First-principles data

| crystal | case | theory | remark | result |
|---|---|---|---|---|
| Be-substituted wurtzite MgO (8 Be replacing Mg, 16 formula units) | most stable arrangement identified, cell fully relaxed at 0 GPa | HSE06 on r2SCAN+rVV10 geometries | not checked against measurements; the rock-salt cell is probably only metastable; the rock-salt cell is far from its ideal form; the wurtzite cell's phonons weren't tested | energy relative to the rock-salt phase -129.8 meV per formula unit |
| bare monoclinic ZrO2(001) | ordered monolayer of the alcohol C10H5F17O (R-OH → RO* + H*, R = 1H,1H,2H,2H-perfluorodecyl, H* on a surface anion) | optB88-vdW on rev-vdW-DF2 geometries | not checked against measurements; the surface may rebuild to a lower form; a small difference, which magnifies errors; at one density or more, the reference surface relaxed to a lower form | reaction energy per added molecule (on going from 1.86 to 2.48 per nm², negative if favourable) -2.8 eV |
| H-covered GaP(001), 2×2 reconstructed | neutral Te atom on P's site, one hydrogen atom per dimer, 1.18 nm² surface cell | RPBE//r2SCAN+rVV10 | r2SCAN+rVV10 missed its lab check; includes a rearrangement of the surface | segregation energy from the ninth atomic layer to the top atomic layer (a covered site) (negative if favourable) -0.87 eV |
| amorphous In-Ga-Zn-O (In:Ga:Zn = 1:1:4) | O atom (bonded to 2 Ga and 1 Zn; 2.77 Å from the defect) at an O vacancy with one H 3.8 Å away (charge -1; as H on metal; the missing O was bonded to 1 In, 1 Ga and 2 Zn; the metals nearest to the vacant site are Zn at 1.6 Å, In at 1.6 Å, Zn at 2.1 Å, Zn at 2.4 Å and Ga at 2.9 Å) | r2SCAN | such values missed their lab check; a learned potential made the glass; it may ionize in a larger cell; metals trap two of the electrons, and in HSE06 such forms are almost never as stable as charge +1 | quadrupole coupling C_Q of ¹⁷O 4.95 MHz; field-gradient asymmetry η 0.34 |
| a Si dangling bond (backed by three N) near the interface of Si3N4 on the polar faces of Al0.25Ga0.75N | 1.0 Å into the amorphous Si3N4 from interface 2, the N face, (000-1), of Al0.25Ga0.75N against Si3N4, total charge 0, reaction: Si-H + HF → Si-F + H2 | r2SCAN | one path at one site in one model; not checked against measurements | energy of the initial state relative to the neutral passivated site alone and HF in the gas -0.50 eV; energy of the transition state relative to the neutral passivated site alone and HF in the gas 1.38 eV; energy of the final state relative to the neutral passivated site alone and HF in the gas -0.37 eV; reaction energy from separated reactants to separated products -1.46 eV |
| hexagonal lanthanum oxide | (Sr_La + H_i) complex, charge -1, spin 1/2, about Cs symmetry, nucleus: Sr with 7 O at 2.44 to 2.87 Å and 1 H at 2.71 Å, part of the defect, 2.71 Å from the atom with the most spin | DD-PBE0 on HSE06 geometries | this charge is never the stable one; the isotropic part lacks core polarization | isotropic ⁸⁷Sr hyperfine coupling a 3.40 MHz; axial ⁸⁷Sr hyperfine coupling b (A∥ = a + 2b) -0.09 MHz |
| argutite (germanium dioxide) | (As_Ge + F_O) complex, Q = +1, S = 1/2, point group ~Cs | DD-PBE0 on HSE06 geometries | this charge is never the stable one | net spin on all the As atoms 0.34 electrons; net spin on all the F atoms 0.06 electrons; net spin on all the Ge atoms 0.04 electrons; net spin on all the O atoms 0.56 electrons |
| bare (0001) β-Si3N4 | surface N atom (bonded to 2 Si, and to C of the adsorbate; 0.2 Å below the adsorbate-free surface's top heavy atom; one of 3 alike) beside intact adsorbed W(CO)6, adsorbed at an areal density of 0.67/nm² | PBEsol ΔSCF on r2SCAN+rVV10 geometries | its lab check passed, but had no case like this; the surface is metastable, as it has a lower form | core-level N 1s binding energy (from the vacuum level of the adsorbate-free surface, calibrated to one measured line) 403.61 eV; core-level N 1s binding-energy shift (relative to the substrate's own line) 0.79 eV |
| second intermediate in the aqueous cleavage of the B-N bond of B(NH2)2-NHB(NH2)2 (a cluster model of boron nitride) by F⁻ | 3 further explicit waters, etchant at 1 mol/L, associative path; at this point: adduct | B3LYP-D4/C-PCM | - | B-N distance (bond to the leaving group) 1.620 Å; B-F distance (new bond) 1.476 Å; angle between the new bond and the bond to the leaving group 103 degrees |
| hydroxylated bixbyite In2O3(111) at a bridging-OH density of 3.4 nm⁻² | reaction O-H* + ZrCl4 → O-ZrCl3* + HCl (first ligand exchange), A_cell = 1.78 nm² | HSE06-D3(BJ)//r2SCAN+rVV10 | not checked against measurements; includes a rearrangement of the surface | adsorption energy before reaction (negative if bound) -3.22 eV |
| amorphous NbN with one Nb atom replaced by Au | mean of the per-site values | RPBE on r2SCAN geometries | not checked against measurements; a learned potential made the glass | substitution energy (against bulk Au and bulk Nb) 2.91 eV |
| monoclinic gallium oxide | (Hf_Ga + Zn_Ga) complex, minimum-energy configuration at every charge state | r2SCAN | the supercell may bias an open shell's anisotropy; not checked against measurements | lowest principal value of the elastic dipole (positive if it expands the crystal) (charge +1, Fermi level at the valence band top) 8.9 eV; middle principal value of the elastic dipole (positive if it expands the crystal) (charge +1, Fermi level at the valence band top) 12.6 eV; highest principal value of the elastic dipole (positive if it expands the crystal) (charge +1, Fermi level at the valence band top) 13.7 eV |